Simulation summary

reaction Mo(CH2CHCH2)Cp(CO)* → MoCp(CO)* + CH2CHCH2* on Mo(110) by optB88-vdW//rev-vdW-DF2 (remark: the same calculation in rev-vdW-DF2 missed its lab check) -> activation energy from the adsorbed reactant 0.27 eV
Si2H6* dissociation to 2 SiH3* on the Si termination of NbSi2(10-12) by rev-vdW-DF2 (remark: this method missed its lab check; it probably has a faster way to split; the saddle is mainly another motion than the bond's breaking) -> activation energy from the adsorbed reactant 0.22 eV, transition-state energy relative to the gas-phase reactant -0.75 eV
scission of a ring bond in cyclo[C(CH2CH3)(O)CHCHCHCH]*, yielding CH3CH2C(O)CHCHCHCH*, on Ir(111) by optB88-vdW//rev-vdW-DF2 (remark: the same calculation in rev-vdW-DF2 missed its lab check) -> activation energy from the adsorbed reactant 0.74 eV
CH3CH2CH2CH3* → CH3CH2CH2CH2* + H* on Ru(10-15) by rev-vdW-DF2 (remark: this method missed its lab check) -> activation energy from the adsorbed reactant 0.46 eV, transition-state energy relative to the gas-phase reactant -0.34 eV
dissociation of adsorbed cyclo[C(CHCH2)CHCHCHCH] into cyclo[C(CHCH)CHCHCHCH]* and H* on Rh(211) by r2SCAN+rVV10//rev-vdW-DF2 (remark: the same calculation in rev-vdW-DF2 missed its lab check; the slab's lower magnetic state isn't used) -> activation energy from the adsorbed reactant 0.74 eV
the reaction Mo(NH3)F4* → Mo(NH2)(HF)F3* on Mo/N-terminated β-Mo2N(001) by rev-vdW-DF2 (remark: this method missed its lab check) -> activation energy from the adsorbed reactant 1.07 eV
reaction cyclo[CH(SiH)CHCHCHCH]* → cyclo[CH(Si)CHCHCHCH]* + H* on Si-terminated TiSi(210) (axes b < c < a) by optB88-vdW//rev-vdW-DF2 (remark: the same calculation in rev-vdW-DF2 missed its lab check) -> activation energy from the adsorbed reactant 0.67 eV
the reaction Al(CH3)F2* → Al(CH3)F* + F* on Al/Ni-terminated NiAl(110) by r2SCAN+rVV10//rev-vdW-DF2 (remark: the same calculation in rev-vdW-DF2 missed its lab check) -> activation energy from the adsorbed reactant 0.84 eV, transition-state energy relative to the gas-phase reactant -1.20 eV